{"formula": "Sc3Ni2Si4", "sg": "Pnma, #62", "case": "(100) surface, terminated by a half layer of Sc over Sc", "xc": "r²SCAN", "outer atoms move out from slab middle (Sc) [Å]": -0.07}
{"formula": "Tb2Ni2Zn", "sg": "Immm, #71", "case": "(011) surface, terminated by a half layer of Zn over Ni", "xc": "r²SCAN", "outer atoms move out from slab middle (Zn) [Å]": -0.22}
{"formula": "CaZn2Sb2", "sg": "P-3m1, #164", "case": "(10-11) surface, terminated by Zn over Sb", "xc": "r2SCAN+rVV10", "outer atoms move out from slab middle (Zn) [Å]": -0.69}
{"formula": "C3H4KN3OS3", "sg": "P-1, #2", "case": "(101) surface, terminated by NS3 over C3H3N", "xc": "r2SCAN+rVV10", "outer atoms move out from slab middle (N) [Å]": -0.21}
{"formula": "cubic BaMoO3", "case": "(110) surface, terminated by a half layer of O over BaMoO", "xc": "r²SCAN", "outer atoms move out from slab middle (O) [Å]": -0.17}
{"formula": "Gd2Re3B6", "sg": "C2/c, #15", "case": "(110) surface, terminated by GdB over ReB", "xc": "r²SCAN", "outer atoms move out from slab middle (B) [Å]": -0.16, "outer atoms move out from slab middle (Gd) [Å]": 0.00}
{"formula": "YCo3O6", "sg": "C2/m, #12", "case": "(131) surface, terminated by 3 O over YCo3", "xc": "r2SCAN+U", "outer atoms move out from slab middle (O) [Å]": -0.02}
{"formula": "BaMo6S8", "sg": "R-3", "case": "(11-20) surface, ending in S over MoS", "xc": "r²SCAN", "outer atoms move out from slab middle (S) [Å]": 0.03}
{"formula": "SrPd2Al5", "sg": "Immm, #71", "case": "(011) surface, terminated by a half layer of Sr over Al", "xc": "r²SCAN", "outer atoms move out from slab middle (Sr) [Å]": -0.18}
{"formula": "BOYS (Sr3Y(BO3)3)", "sg": "R-3, #148", "case": "(31-42) surface, terminated by O over O, O and BO", "xc": "r²SCAN", "outer atoms move out from slab middle (O) [Å]": -0.53}
{"formula": "SrCu4SbP2", "sg": "P4/mmm, #123", "case": "(100) surface, terminated by a half layer of Cu2P2 over SrCu2Sb", "xc": "r²SCAN", "outer atoms move out from slab middle (Cu) [Å]": -0.38, "outer atoms move out from slab middle (P) [Å]": -0.19}
{"formula": "iron trialuminide (FeAl3)", "sg": "P42/mnm, #136", "case": "(111) surface, terminated by a half layer of Al over Al", "xc": "r²SCAN", "outer atoms move out from slab middle (Al) [Å]": -0.14}
{"formula": "GdMoO4Cl", "sg": "C2/m, #12", "case": "(001) surface, terminated by O over Mo", "xc": "r²SCAN", "outer atoms move out from slab middle (O) [Å]": -0.09}
{"formula": "sodium copper trifluoride (NaCuF3)", "sg": "P21/c, #14", "case": "(001) surface, terminated by Na over F", "xc": "r²SCAN", "outer atoms move out from slab middle (Na) [Å]": -0.21}
{"formula": "Hf4ZrC4", "sg": "I4/m", "case": "(101) surface, ending in Hf over C and Hf", "xc": "r²SCAN", "outer atoms move out from slab middle (Hf) [Å]": -0.16}
{"formula": "β-tungsten monoboride", "case": "(111) surface, terminated by B over W", "xc": "r²SCAN", "outer atoms move out from slab middle (B) [Å]": -0.02}
{"formula": "LiYW2O8", "sg": "P2/c", "case": "(011) surface, ending in half a plane of Li2O2 over O", "xc": "r²SCAN", "outer atoms move out from slab middle (O) [Å]": 0.04, "outer atoms move out from slab middle (Li) [Å]": -0.15}
{"formula": "Ca5P3H", "sg": "P63/mcm", "case": "(10-10) surface, ending in P over Ca", "xc": "r²SCAN", "outer atoms move out from slab middle (P) [Å]": -0.05}
{"formula": "ordered Ga0.5Al0.5Sb", "sg": "R3m, #160", "case": "(11-20) surface, terminated by GaAlSb2 over GaAlSb2", "xc": "r2SCAN+rVV10", "outer atoms move out from slab middle (Ga) [Å]": -0.52, "outer atoms move out from slab middle (Al) [Å]": -0.52, "outer atoms move out from slab middle (Sb) [Å]": 0.27}
{"formula": "RbTbSe2", "sg": "R-3m, #166", "case": "(10-11) surface, terminated by a half layer of Rb over Se", "xc": "r2SCAN+rVV10", "outer atoms move out from slab middle (Rb) [Å]": 0.21}
{"formula": "NiBi2", "sg": "C2/m", "case": "(100) surface, ending in Bi over Bi and Ni", "xc": "r²SCAN", "outer atoms move out from slab middle (Bi) [Å]": -0.10}
{"formula": "Cu3Si", "sg": "Pmmn", "case": "(001) surface, ending in 2 Cu over Si", "xc": "r²SCAN", "outer atoms move out from slab middle (Cu) [Å]": -0.20}
{"formula": "In2GeSe", "sg": "I-42d, #122", "case": "(001) surface, terminated by a half layer of In over GeSe", "xc": "r2SCAN+rVV10", "outer atoms move out from slab middle (In) [Å]": -1.25}
{"formula": "CaScIrO6", "sg": "P-31c, #163", "case": "(10-10) surface, terminated by Sc (out of ScIrO2) over 2 O, IrO2 (out of ScIrO2) and 2 O", "xc": "r²SCAN", "outer atoms move out from slab middle (Sc) [Å]": -0.28}